{"compound": "gas-phase reaction ZnHCl → ZnH + Cl", "method": "CCSD(T)//PBE0-D3(BJ)", "bond-breaking enthalpy at 298 K [kJ mol⁻¹]": 457.1}
{"compound": "loss of one H atom from adsorbed CHCCHCO to the surface, forming CCCHCO* and H*, on Si-terminated CoSi2(111)", "method": "RPBE//rev-vdW-DF2", "remark": "not checked against measurements", "reaction energy relative to isolated adsorbed species, without coadsorbate interactions [eV]": 0.71}
{"compound": "α-Ti", "space_group": "P63/mmc", "system": "interstitial B, in the lowest form on its migration path", "method": "DFT (PBEsol)", "remark": "this method missed its lab check", "Ω_rel [Å^3]": 9.6}
{"compound": "aqueous [Zr(HPO4)(OH)2(H2O)3]", "system": "pentagonal bipyramidal, singlet, ligand bound by 2 phosphoryl O, protonated at phosphoryl O; ligand, in any protonation state: phosphate", "method": "B3LYP-D4/C-PCM with no outer waters", "bond length from Zr to the ligand's phosphoryl O [Å]": 2.201, "shortest Zr–OH bond length [Å]": 1.987, "maximum Zr–O bond length to a hydroxide ligand [Å]": 2.026, "minimum Zr–O(H2O) bond distance [Å]": 2.315, "longest Zr–OH2 bond length [Å]": 2.336}
{"compound": "the gas-phase reaction ScCl2(OH) → ScCl2 + OH", "method": "a collision-limit estimate on CCSD(T)//PBE0-D3(BJ)", "remark": "not checked against measurements", "upper bound on log10(k∞/s⁻¹) at 200 °C": -42.7, "upper bound on log10(k∞/s⁻¹) at 300 °C": -32.3, "upper bound on log10(k∞/s⁻¹) at 400 °C": -25.0}
{"compound": "Si–Si bond rupture in aqueous medium with H2F3⁻ as the etching species (silicon represented by the cluster Si(SiH3)2(OH)–SiH3)", "system": "with 3 extra explicit water molecules and 1 M etchant, via an associative route", "method": "ωB97M-V/SMD//B3LYP-D4", "remark": "this method missed its lab check", "ΔG‡ at 25 °C (maximum rise in G from the reactants or any prior minimum) [kJ mol⁻¹]": 77.0, "base-10 logarithm of the per-bond Eyring rate in s⁻¹ at 25 °C and an etchant concentration of 1 mol L⁻¹": -0.7, "log_10 of the second-order transition-state theory rate constant per bond in M⁻¹ s⁻¹ (25 °C, dilute limit)": -0.7}
{"compound": "polar orthorhombic (Pca21) Hf0.5Zr0.5O2 with uncompensated vacancies on 1.56% of the O sites", "system": "(111) film at 0% biaxial strain, one quasi-random Hf16Zr16O63 cell", "method": "DFT (PBEsol)", "remark": "not checked against measurements", "mean static k value at fixed strain": 24.2, "εzz^S (static, z along the film normal)": 24.4, "⟨ε∞⟩": 5.55, "ε11^S (static, a = long axis)": 21.4, "clamped static relative permittivity along b": 26.6, "ε33^S (static, polar axis c)": 24.7}
{"compound": "4H-carborundum", "system": "complex of F on the C site and the N interstitial, 4H polytype, charge +1, spin 1/2, on the hexagonal site of C, about Cs symmetry, nucleus: C with 4 Si at 1.85 to 1.89 Å, 2.64 Å from the atom with the most spin, mean of 2 alike", "method": "HSE06 hybrid DFT", "remark": "a lower, rearranged state exists", "A(¹³C) principal value (smallest in magnitude) [MHz]": 0.66, "principal ¹³C hyperfine coupling constant of intermediate magnitude [MHz]": 1.01, "largest-magnitude principal value of the ¹³C hyperfine tensor [MHz]": 8.26, "core spin-polarisation contribution to the ¹³C Fermi contact term [MHz]": -2.04}
{"compound": "ZnInGaO4 (IGZO)", "space_group": "#160", "system": "Sb on the Zn site, ordered structure, charge state +1, phonon-carrier scattering neglected, directionally averaged", "method": "HSE06 (partly with r²SCAN force constants) + T-matrix and Boltzmann transport", "remark": "the same calculation in r2SCAN missed its lab check on dopants that give free carriers; the defect's scattering is probably a little low; the real, disordered material conducts heat much less well", "lattice thermal conductivity at 300 K for a defect concentration of 1 × 10¹⁷ cm⁻³ [W m⁻¹ K⁻¹]": 25.3, "lattice thermal conductivity (LTC) with 1 × 10^18 defects/cm^3 at T = 300 K [W m⁻¹ K⁻¹]": 24.5, "lattice heat conductivity for 1 × 10¹⁹ defects per cubic centimeter at 300 K [W m⁻¹ K⁻¹]": 20.6, "κL at 300 K with 1 × 10²⁰ defects/cm³ [W m⁻¹ K⁻¹]": 12.7, "lattice part of the thermal conductivity at 300 K with 1 × 10²¹ defects per cm³ [W m⁻¹ K⁻¹]": 5.06}
{"compound": "amorphous Ga2O3", "system": "O atom (bonded to 3 Ga; 3.46 Å from the defect) at an O vacancy (charge 0; the missing O was bonded to 4 Ga; nearest metals Ga at 1.5 Å, Ga at 1.8 Å, Ga at 2.3 Å, Ga at 2.3 Å and Ga at 3.4 Å)", "method": "r2SCAN meta-GGA", "remark": "not checked against measurements; a learned potential made the glass; with the core hole its sign may differ", "initial-state chemical shift of the O 1s binding energy from its mean in the defect-free film [eV]": -0.01, "O 1s BE shift (initial state only, same atom, defective minus pristine) [eV]": -0.26}
{"compound": "sublimation Ga2(OSiMe3)2Cl4(s) → Ga2(OSiMe3)2Cl4(g)", "system": "molecular solid, P21/c, 2 f.u. per primitive cell, assumed isostructural with the aluminum analogue", "method": "rev-vdW-DF2", "remark": "this method missed its lab check on differences between like compounds; probably too high, as the crystal has no thermal expansion or disorder", "entropy change on sublimation at 298 K and 1 bar [J/(mol K)]": 239}
{"compound": "bare W(110)", "system": "HfI4 adsorbed on a full inhibitor layer of pyridine (bound by pyridine → C5H4N* + ½ H2; 4.7 per nm²), less one molecule per cell,, 1.48 nm² cell", "method": "optB88-vdW//r²SCAN+rVV10", "remark": "not checked against measurements; it binds more strongly between the inhibitors", "ΔE_ads for the molecularly adsorbed state (negative = stable) [eV]": -1.02}
{"compound": "gas-phase dissociative ionization e⁻ + SiH3(nBu) → SiH3 + nBu⁺ (rearranged) + 2 e⁻", "method": "ωB97M-V//ωB97X-D3(BJ)", "remark": "not checked against measurements", "thermochemical reaction threshold ΔE(0 K) [eV]": 10.61}
{"compound": "Si (elemental silicon)", "space_group": "#227", "system": "coherent twin boundary on (111), hole concentration 2×10²⁰ cm⁻³", "method": "r2SCAN meta-GGA", "remark": "not checked against measurements", "planar fault energy [mJ/m²]": 17.6}
{"compound": "W-doped polar orthorhombic (Pca2_1) HfO2 with W on 12.5% of the cation sites and compensating vacancies on 6.25% of the cation sites", "system": "fully relaxed Hf26W4O64 supercell, one special quasi-random structure", "method": "r2SCAN meta-GGA", "mean static k value at fixed strain": 25.0, "ε11^S (static, a = long axis)": 20.9, "clamped static relative permittivity along b": 26.6, "ε33^S (static, polar axis c)": 27.7}
{"compound": "polar orthorhombic (Pca21) HfO2 with Y on 6.25% of the cation sites and compensating vacancies on 1.56% of the O sites", "system": "(111) film at -2% biaxial strain, one quasi-random Hf30Y2O63 cell, single domain, axis 1 the long one and 3 along the polarization as counted from fluorite", "method": "DFT (PBEsol)", "remark": "not checked against measurements", "piezoelectric tensor component e33 [C m⁻²]": -1.54, "piezoelectric tensor component e31 [C m⁻²]": -0.91, "piezoelectric tensor component e32 [C m⁻²]": -1.39, "piezoelectric tensor component e15 [C m⁻²]": -0.09, "piezoelectric tensor component e24 [C m⁻²]": 0.73}
{"compound": "monoclinic ZrO2(001) with a bridging hydroxyl coverage of 7.5 OH/nm²", "system": "reaction O-H* + O-Hf(C5H5)(NMe2)2* → (O)2Hf(C5H5)(NMe2)* + HNMe2 (later ligand exchange; following O-H* + HfCp(NMe2)3 → O-Hf(C5H5)(NMe2)2* + HNMe2; the grafted Hf is bonded to two O and one OH of the surface), 1.07 nm² supercell", "method": "transition-state theory on RPBE//r²SCAN+rVV10", "remark": "r2SCAN+rVV10 missed its lab check on barriers; the products lie above the transition state", "log k (base 10, s⁻¹), 100 °C": 8.0, "log k (base 10, s⁻¹), 200 °C": 9.0, "log k (base 10, s⁻¹), 300 °C": 9.7, "log k (base 10, s⁻¹), 400 °C": 10.1}
{"compound": "substrate-free HfO2 film 5 cation layers thick, cut parallel to the (100) plane of the non-polar Pbcn crystal", "system": "bare slab, Miller indices for a 4.9 × 5.7 × 5.2 Å cell", "method": "one-shot HSE06 on r²SCAN+rVV10 orbitals and geometries", "remark": "not checked against measurements; the k-mesh can miss a band edge", "mean ionization potential (IP) of the top and bottom surfaces [eV]": 8.46, "electron affinity averaged over both surfaces [eV]": 2.87, "theoretical band gap (counting any surface states) [eV]": 5.59}
{"compound": "bilayer of MoSSe (Se-Mo-S from the bottom) on WSe2 in AbA AcA stacking", "system": "registry given bottom first, anions in caps, strained to a shared lattice constant a", "method": "rev-vdW-DF2", "remark": "not checked against measurements; sensitive to the choice of valence shells", "total energy referenced to the AbA BaB-stacked structure [meV per unit cell]": 73.39, "distance from the top atomic plane of the lower layer to the bottom atomic plane of the upper layer [Å]": 3.761}
{"compound": "Au on Ta's site in amorphous Ru50Ta50", "system": "mean over sites", "method": "r2SCAN meta-GGA", "remark": "this method missed its lab check; a learned potential made the glass; only 2 sites gave a value; sites were chosen for an easy hop of the host's atom", "vacancy-hop activation energy relative to Ta self-diffusion (migration barrier difference minus binding energy) [eV]": -0.15}
{"compound": "perovskite SrTiO3 with 1 Mg and 2 Ta both substituting for Ti per 8 formula units", "system": "minimum-energy configuration among those sampled, fully optimized, P1 symmetry, a ≤ b ≤ c in pseudocubic notation", "method": "r²SCAN+rVV10", "remark": "not checked against measurements; its symmetry isn't settled", "cell parameter a [Å]": 3.915, "lattice constant b [Å]": 3.915, "cell parameter along the c axis [Å]": 3.963, "unit-cell volume per formula unit (V/Z) [Å^3]": 60.74, "mean metal–anion–metal bridging angle between octahedra [degrees]": 171.0}
{"compound": "La1 Sn1 Zn1", "space_group": "#194", "system": "r²SCAN geometry", "method": "r2SCAN meta-GGA", "resistivity–mean free path product for transport along a, constant-λ approximation [×10⁻¹⁶ Ω m²]": 74.9, "resistivity–mean free path product for transport along c, constant-λ approximation [×10⁻¹⁶ Ω m²]": 123, "product of bulk resistivity and electron mean free path ρ0λ (constant λ, conductivity averaged over directions) [×10⁻¹⁶ Ω m²]": 86.1}
{"compound": "an isolated pair of neutral He and Cl atoms", "system": "lowest electronic state found, head-on collision, by centre-of-mass energy", "method": "scalar-relativistic r²SCAN", "remark": "not checked against measurements", "turning-point distance for a collision energy of 1000 eV [Å]": 0.1831, "turning-point distance for a collision energy of 3000 eV [Å]": 0.0928}
{"compound": "CHCHCC(ads) → CHCHC(ads) + C(ads) on Al-terminated Al3Ti(110)", "method": "r²SCAN+rVV10//rev-vdW-DF2", "remark": "the same calculation in rev-vdW-DF2 missed its lab check", "activation energy from the adsorbed reactant [eV]": 1.41}
{"compound": "rutile TiO2 with 1 Sr_Ti and 2 H_i per 16-f.u. cell", "system": "energetically most favorable arrangement found, stress-free (P1), referred to the ideal rutile cell with a ≤ b", "method": "r²SCAN+rVV10", "remark": "not checked against measurements; the rutile cell can't hold a distortion that may lower it; undoped rutile TiO2 comes out much too soft; includes local shifts around the defects", "polar displacement parallel to a averaged over titanium sites [Å]": 0.006, "average Ti polar off-centering along b [Å]": 0.041, "mean polar off-centring of titanium along the c axis [Å]": 0.004, "ionic polarization calculated from formal charges [μC/cm2]": 8.5}
{"compound": "gaseous Rh(hfac)(C2H4)2", "system": "name: bis(ethylene)(hexafluoroacetylacetonato)rhodium", "method": "ωB97M-V//ωB97X-D3(BJ)", "contribution of rhodium 4d atomic orbitals to the molecular orbital that loses an electron on vertical ionization [%]": 87, "contribution of rhodium 5s atomic orbitals to the molecular orbital that loses an electron on vertical ionization [%]": 4, "RMS radius of the orbital vacated by vertical ionization [Å]": 1.2}
{"compound": "layered hexagonal phase of Al0.75Sc0.25N with a gadolinium cation fraction of 8.33%, constrained to stay flat", "system": "fully relaxed Al32Sc12Gd4N48 supercell, one special quasi-random structure", "method": "DFT-LDA", "remark": "not checked against measurements", "energy difference from the wurtzite phase, E − E_wurtzite [meV per formula unit]": 95.4}
{"compound": "NiCl2(10-14)", "system": "reaction Ni* + 2 Cl* + CF3COOH(g) → Ni vacancy + NiCl(CF3COO)(g) + HCl(g) at a top Ni atom (originally bonded to 5 Cl), 1.44 nm² cell", "method": "HSE06-D3(BJ)//r²SCAN+rVV10", "remark": "r2SCAN+rVV10 missed its lab check on which materials etch", "overall reaction energy, normalised to the number of atoms removed [eV]": 3.59}
{"compound": "Y2CH2", "space_group": "#164", "system": "r²SCAN geometry", "method": "HSE06 + Boltzmann transport with a constant mean free path", "remark": "the same calculation in r2SCAN missed its lab check; its Fermi surface is small, so slight doping could change this greatly; the mean Hall coefficient's sign depends on the scattering that is assumed", "ordinary RH at 295 K (H ∥ a, low-field limit, negative if electron-like) [×10⁻¹⁰ m³/C]": -129, "ordinary Hall coefficient R0 in the low-field limit (T = 295 K, H ∥ c, negative for electrons) [×10⁻¹⁰ m³/C]": -87.2, "ordinary Hall coefficient R0 in the weak-field limit at 295 K, averaged over directions (negative for electron-like carriers) [×10⁻¹⁰ m³/C]": -115}
{"compound": "a single Cu adatom on bare MgO(100)", "system": "unreacted with the surface", "method": "rev-vdW-DF2", "remark": "the same calculation in r2SCAN+rVV10 missed its lab check", "adatom adsorption energy vs. free atom, sign chosen so that positive means bound [eV]": 1.05}
{"compound": "gaseous Mo(dmae)2", "system": "name: bis(2-dimethylaminoethoxo)molybdenum", "method": "ωB97M-V//ωB97X-D3(BJ)", "remark": "a ground state's spin is unsure", "contribution of molybdenum 4d atomic orbitals to the molecular orbital that loses an electron on vertical ionization [%]": 68, "contribution of oxygen 2p atomic orbitals to the molecular orbital that loses an electron on vertical ionization [%]": 27, "RMS radius of the orbital vacated by vertical ionization [Å]": 1.6}
{"compound": "θ-CuAl2", "space_group": "I4/mcm", "system": "vacancy of Cu", "method": "DFT (PBEsol)", "remark": "not checked against measurements", "formation energy change ΔE_form for a -1.5% hydrostatic change in cell volume [meV]": -62, "formation energy change ΔE_form for a +1.5% hydrostatic change in cell volume [meV]": 55, "change in defect formation energy at -2% biaxial strain in the (001) plane [meV]": -144, "change in defect formation energy at +2% biaxial strain in the (001) plane [meV]": 67, "strain-induced shift in formation energy, uniaxial stress along [100], ε = -1% [meV]": -20, "strain-induced shift in formation energy, uniaxial stress along [100], ε = +1% [meV]": 13}